Computed values

Compound	Symmetry	Case	Functional	Remark	Electron effective mass [m_e]
C4H3BrN2	P21/c	-	MS-B86bl	-	4.23
AgCdAlTe<sub>3</sub>	#8	-	hybrid DFT (HSE06)	-	0.13
CsK<sub>2</sub>InBr<sub>4</sub>	#139	at a pressure of 2 GPa	DFT (r2SCAN)	-	0.45
C6H4BBrO2	C2/c	-2.25% biaxial strain in the (001) plane, other dimensions held	r2SCAN+D3(BJ)	-	1.41
C<sub>10</sub>H<sub>4</sub>Cl<sub>2</sub>N<sub>2</sub>S	#2	at a pressure of 1.5 GPa	rVV10	doubtful	1.88
KBa<sub>2</sub>BiO<sub>5</sub>	#71	-1.5% (010) biaxial strain	SG4	-	0.75
C<sub>5</sub>H<sub>12</sub>Cl<sub>2</sub>N<sub>4</sub>OZn	#2	-	DFT (LDA)	-	2.86
Mg<sub>2</sub>RuH<sub>6</sub>	#225	+2% uniaxial deformation along [111], cell otherwise fixed	DFT (r2SCAN)	-	0.71
PSF<sub>3</sub>	#31	at a pressure of 8 GPa	vdW-DF-cx	-	1.16
scheelite-type YVO<sub>4</sub>	-	[001] axis strained uniaxially by -1.5%	DFT-PBEsol	doubtful	3.01
HfGeO4	Cmmm	-	DFT (LDA)	-	0.34
monoclinic C8H19AlCl2N2	No. 4	-	DFT (LDA)	-	2.02
Sc<sub>2</sub>S<sub>2</sub>Se	#166	-	r2SCAN+D3(BJ)	-	0.82
C<sub>14</sub>H<sub>24</sub>Pb<sub>2</sub>	#12	-	DFT (r2SCAN)	doubtful	2.82
SrHfP<sub>2</sub>O<sub>8</sub>	#147	-	MGGAC	-	0.74
CdBH<sub>5</sub>	#15	-	DFT (r2SCAN)	-	0.60